First-principles data

Q: What does rVV10 give for SnIn2Se4 (space group R-3m, no. 166)?
A: The elastic constant C33 is 45.47 GPa, the elastic constant C44 is 10.06 GPa and the VRH Poisson's ratio is 0.341.

Q: What does PBEsol give for RbPbTlBr6 (space group P312, no. 149)?
A: The elastic constant C33 is 8.13 GPa, the elastic constant C44 is 4.50 GPa, the VRH Poisson's ratio is 0.357, the polycrystalline longitudinal sound velocity is 1.773 km s⁻¹, the polycrystalline shear wave velocity is 0.837 km s⁻¹ and the θD^el is 82.35 K.

Task: estimate the PBEsol result for MgB2GeN4 (space group I-42m, no. 121).
Answer: elastic constant C33 461.2 GPa, elastic constant C44 166.9 GPa, VRH Poisson's ratio 0.254, polycrystalline longitudinal sound velocity 10.10 km s⁻¹, polycrystalline shear wave velocity 5.796 km s⁻¹ and θD^el 941.0 K

Task: estimate the PBEsol result for SrNiZnAl2 (space group I4mm, no. 107).
Answer: elastic constant C33 102.3 GPa, elastic constant C44 45.05 GPa, VRH Poisson's ratio 0.297, polycrystalline longitudinal sound velocity 4.935 km s⁻¹, polycrystalline shear wave velocity 2.650 km s⁻¹ and θD^el 331.2 K

Task: estimate the PBEsol result for Ti4GaN2S (space group P-6m2, no. 187).
Answer: elastic constant C33 327.0 GPa, elastic constant C44 144.1 GPa, VRH Poisson's ratio 0.225, polycrystalline longitudinal sound velocity 7.925 km s⁻¹, polycrystalline shear wave velocity 4.719 km s⁻¹ and θD^el 674.7 K

Task: estimate the BLYP result for PbAg2Se2 (space group P-3m1, no. 164).
Answer: elastic constant C33 65.52 GPa, elastic constant C44 12.73 GPa, VRH Poisson's ratio 0.346, polycrystalline longitudinal sound velocity 2.926 km s⁻¹, polycrystalline shear wave velocity 1.419 km s⁻¹ and θD^el 157.6 K

Task: estimate the HSE06 result for Nb4CN (space group P-3m1, no. 164).
Answer: elastic constant C33 459.5 GPa, elastic constant C44 115.7 GPa, VRH Poisson's ratio 0.281, polycrystalline longitudinal sound velocity 7.314 km s⁻¹, polycrystalline shear wave velocity 4.033 km s⁻¹ and θD^el 559.7 K

Q: What does PBEsol give for Zr5VN6 (space group P-3m1, no. 164) (remark: not the ground state; doubtful)?
A: The elastic constant C33 is 439.8 GPa, the elastic constant C44 is 197.1 GPa, the VRH Poisson's ratio is 0.262, the polycrystalline longitudinal sound velocity is 8.129 km s⁻¹, the polycrystalline shear wave velocity is 4.615 km s⁻¹ and the θD^el is 682.1 K.